1. trigonal Mg7In2 intermetallic [P-31m]: PBEsol (remark: doubtful) near-Fermi-level density of states (DOS, window half-width ≈ 0.2 eV) 0.329 states/eV per atom
2. monoclinic La3Pt2Zn4 intermetallic [C2/m], neutral La interstitial, 27-atom host supercell, chemical potentials taken from the elemental phases: MACE-MPA-0 (machine-learned potential) defect formation energy 1.32 eV
3. (11-20)-oriented hexagonal CaAlAsO surface [P6_3mc], 5.8 Å thick layer: SevenNet-l3i5 (machine-learned potential) surface energy 0.71 J/m²
4. rhombohedral Y8As4PSe3 [R-3m], neutral P-on-As antisite defect (site 1 of 2), 32-atom host supercell, chemical potentials taken from the elemental phases: optPBE-vdW (remark: doubtful: it includes the strain energy of another functional's geometry) defect formation energy -0.21 eV
5. monoclinic TaNbP2 (tantalum niobium phosphide) [Pc], neutral Nb interstitial, 32-atom host supercell, chemical potentials taken from the elemental phases: vdW-DF3-opt2 (remark: doubtful: it includes the strain energy of another functional's geometry) defect formation energy 6.66 eV
6. TiVCl6 [C2/m], Co substituting for V, 1 in 4: optPBE-vdW (remark: doubtful) M_tot per cell 0.339 Bohr magnetons, max. atomic spin moment ms 2.190 Bohr magnetons
7. tetragonal Zr2Ir intermetallic [I4/mcm]: PBEsol V/N 19.6 Å³ per atom
8. LaBiTe [Pnma]: PBEsol V/N 31.7 Å³ per atom
9. orthorhombic Y2PtZn3 intermetallic [Pmm2], In atom occupying a Zn lattice site (next to 2 Pt and 1 Zn), 1-in-24 replacement: r²SCAN cell length a 3.599 Å, lattice parameter b 4.408 Å, unit-cell edge length c 7.620 Å, ⟨dNN⟩ (dopant site, 3-fold coordination) 2.673 Å, relative change in volume per atom 0.831 %
10. monoclinic Sn3GeSi6 [Cm], Bi atom occupying a Si lattice site (site 3 of 6), 1-in-18 replacement: HSE06 calculated HOMO-LUMO energy gap ΔEHL 0.000 eV, max. atomic spin moment ms 0.081 Bohr magnetons
11. hexagonal VIr3 intermetallic [P6_3/mmc], (10-10) facet, 9.4 Å thick layer: vdW-DF-cx work function φ 5.33 eV
12. (100)-oriented orthorhombic Ga2Al3As3Sb2 surface [Imm2], 8.3 Å thick layer: PBEsol ionisation energy 4.78 eV